DFT results

| Formula | Space group | Theory | Result |
|---|---|---|---|
| ScZr3Zn4 | P4/mmm | r2SCAN | ε2^inter(0.5 eV) 28; ε2^inter(0.75 eV) 34; ε2^inter(1 eV) 30; ε2^inter(1.25 eV) 21; ε2^inter(1.5 eV) 24; ε2^inter(2 eV) 24 |
| NbCoRhIr | Pmmm | r2SCAN with spin–orbit coupling | Co orbital moment for magnetization along the a axis 0.070 μB; Co orbital moment for magnetization along the c axis 0.056 μB |
| BaAg2SiTe2S2 | C2 | r2SCAN+rVV10 | me* 0.50 mₑ |
| HfTaRu2 | P4/mmm | r2SCAN | local magnetic moment on Ru 0.23 μB |
| LaCuS2 | Pnma | r2SCAN shifted to the HSE06 gap | calculated absorption onset relative to the band gap 0.16 eV; photon energy at which the direct absorption coefficient reaches 10 μm⁻¹ 2.99 eV; direct-transition absorption coefficient α(589 nm) 0.00 per μm; ideal solar cell efficiency for a 0.5 μm thick absorber with direct absorption only 7.1 % |
| chalcopyrite copper aluminum ditelluride | - | r2SCAN+rVV10 | magnitude of the Al quadrupole coupling constant 0.079 MHz; highest NQR transition frequency for Al 0.024 MHz; Vzz(Te) -18.8 ×10²¹ V/m²; asymmetry parameter of the electric field gradient at Te 0.77 |
| Y4CoRh | C2/c | r2SCAN | magnetic moment 0.03 μB per atom |
| Cs4RbCa3Br12 | Im-3m | r2SCAN+rVV10 | asymmetry parameter of the electric field gradient at Ca 0.00; magnitude of the Ca quadrupole coupling constant 3.22 MHz; highest NQR transition frequency for Ca 0.691 MHz |
| Cu3SbSe3 | Pnma | r2SCAN | stiffness matrix element C11 96.0 GPa; stiffness matrix element C12 48.1 GPa; stiffness matrix element C13 39.9 GPa; stiffness matrix element C22 99.3 GPa; stiffness matrix element C23 46.5 GPa; stiffness matrix element C33 69.2 GPa |
| RaIn2F8 | C2/m | r2SCAN | hole mass along an axis tilted 13° from [10−1] 4.7 mₑ; b-axis hole mass mh,b 13 mₑ; hole mass along an axis tilted 13° from [101] 16 mₑ |
| MnSc2Se2S2 | Cm | r2SCAN | stiffness matrix element C46 -0.4 GPa |
| GeSiON2 | P21 | r2SCAN | calculated slope of the minimum direct gap vs. ln(V/V0) -8.45 eV; bulk modulus (K) 103 GPa |
| MgHfTi | Cmcm | r2SCAN | DOS at the Fermi level (SOC included) 0.66 per eV per atom; cohesive energy with SOC 4.05 eV atom⁻¹ |
| NH4In(C2O4)2·2H2O | P6222 | r2SCAN+rVV10 | elastic shear modulus 10.1 GPa; elastic modulus 28.1 GPa; lateral contraction ratio ν 0.40; D_calc 2.17 g cm⁻³; bulk modulus (K) 45.4 GPa; universal anisotropy index (5G_V/GR + KV/KR − 6) 0.18 |
| Li2CeYSe4 | P2/m | r2SCAN | Ce 5d orbital occupancy per atom 1.8; Ce 4f orbital occupancy per atom 1.2; occupied Ce 4f band centre relative to the VBM -0.29 eV; Y 4d orbital occupancy per atom 1.7; Se 4p orbital occupancy per atom 4.8; occupied Se 4p band centre relative to the VBM -3.02 eV |
| UFe5Sn | Pnma | r2SCAN | density of states at the Fermi level 0.66 per eV per atom |
| Rb3OsCl8 | P63mc | r2SCAN+rVV10 | calculated Eg^dir 0.37 eV; calculated SOC-corrected band gap 0.24 eV |
| Sr6PtZn2 | P21/c | r2SCAN | formation energy from the elements -0.30 eV atom⁻¹ |
| PdU2S4 | Fdd2 | r2SCAN | magnetic moment 0.57 μB per atom |
| Cs3Na2LaBr9 | P-3m1 | r2SCAN+rVV10 | magnetic polarization J 0.021 T; spin polarization at the Fermi level -76 % |
| FeOs2Be3 | P63/mmc | r2SCAN | Fe 3d partial density of states at the Fermi level per eV per Fe atom 1.17; Os 5d partial density of states at the Fermi level per eV per Os atom 1.10 |
| Pd8Se2S | C2/m | r2SCAN | mean Pd Bader volume 15.9 Å^3; mean Se Bader volume 16.1 Å^3; mean S Bader volume 14.2 Å^3 |
| YFe8Al4 | I4/mmm | r2SCAN | magnetic polarization J 1.21 T; spin polarization at the Fermi level -27 % |
| Na2MgPdH6 | P4/mmm | r2SCAN | density of states at the Fermi level 0.074 per eV per atom |